First-principles data

| formula | space group | system | functional | remark | result |
|---|---|---|---|---|---|
| ordered Si<sub>0.5</sub>Ge<sub>0.125</sub>Sn<sub>0.375</sub> | Cmm2, #35 | (001) biaxial strain, ε = +1.5% | PBEsol | - | lowest Γ-point phonon frequency excluding acoustic modes (imaginary reported as negative) 53.40 cm⁻¹ |
| ordered KNaSe<sub>0.5</sub>Te<sub>0.5</sub> | P4mm, #99 | - | PBEsol | - | G<sub>VRH</sub> 10.97 GPa; isotropic Young's modulus in the Voigt–Reuss–Hill (VRH) scheme 27.75 GPa; C11 37.02 GPa; C12 6.12 GPa; C13 14.46 GPa |
| KSr<sub>2</sub>O<sub>6</sub>I | R-3, #148 | - | r2SCAN | - | atomic volume 15.4 Å3/atom |
| palladium diselenide | P2<sub>1</sub>/c, #14 | (001) biaxial strain, ε = -2% | optB88-vdW | - | lowest Γ-point phonon frequency excluding acoustic modes (imaginary reported as negative) 68.89 cm⁻¹ |
| K<sub>2</sub>ScInO<sub>4</sub> | P2/m, #10 | with the lattice vectors of K<sub>2</sub>TlInO<sub>4</sub> | HSE06 | - | theoretical minimum direct band gap 4.182 eV |
| Ga<sub>6</sub>P<sub>2</sub>As<sub>3</sub>Sb | P-4m2, #115 | +3% (001) biaxial strain, out-of-plane dimension fixed | SevenNet-0 (machine-learned potential) | - | lowest Γ-point phonon frequency excluding acoustic modes (imaginary reported as negative) 42.56 cm⁻¹ |
| Mn<sub>2</sub>CoGe | F-43m, #216 | (001) biaxial strain, ε = -2% | r2SCAN | doubtful: the run may have ended in a false, metastable or unconverged electronic or spin state | electronic DOS in a window of about ±0.2 eV centered on the Fermi energy 0.464 states/eV per atom; Fermi-surface average of v<sub>F</sub> 4.255 10⁵ m/s; spin polarization ratio near the Fermi energy -19.03 %; highest spin magnetic moment among all atomic sites 3.820 μ_B; strain-induced change in total energy 0.113 meV per atom; mean biaxial stress (tension positive) -0.009 GPa |
| AgCoP | F-43m, #216 | - | PBEsol+SOC | - | electronic DOS in a window of about ±0.2 eV centered on the Fermi energy 0.833 states/eV per atom; highest spin magnetic moment among all atomic sites 0.944 μ_B; maximum absolute site-resolved orbital moment m<sub>orb</sub> 0.071 μ_B |
| ordered In<sub>0.625</sub>Ga<sub>0.375</sub>Sb | R3m, #160 | - | PET-OMAD-S (machine-learned potential) | without LO-TO splitting | highest-frequency Γ mode without LO–TO splitting 206 cm⁻¹ |
| ZnCrF<sub>6</sub> | R-3, #148 | uniaxial ε_[0001] = +2.4%, ε<sub>⊥</sub> = 0 | PBEsol+U | - | highest spin magnetic moment among all atomic sites 1.993 μ_B |
| Li2H4O2BrI | Pmm2 | - | evGW@r2SCAN | - | theoretical bandgap 7.21 eV |
| Zr<sub>3</sub>N<sub>2</sub> | R-3m, #166 | - | HISS | - | theoretical bandgap 0.00 eV |
| Sc<sub>2</sub>AlHg | Fm-3m, #225 | - | PBEsol | - | formation energy from the elements -0.47 eV/atom |
| ordered Cd<sub>0.6</sub>Hg<sub>0.4</sub>S<sub>0.8</sub>Se<sub>0.2</sub> | R3m, #160 | - | mBJ | - | harmonic mean of the directional hole effective masses 0.424 m0 |
| Mg<sub>3</sub>PBrI<sub>2</sub> | Pm, #6 | - | MACE-MPA-0+D3(BJ) (machine-learned potential) | - | B<sub>0</sub> 24 GPa |
| ZrHfNb2N4 | P3m1 | - | HSE06 | - | atomic volume 11.1 Å3/atom |